Computed values

cubic CaO (quicklime) (F4̄3m) by HSE12s -> calculated electronic band gap 4.95 eV; vs measured: CaO (NaCl type, Fm-3m): band gap = 7.0 eV (approximate value)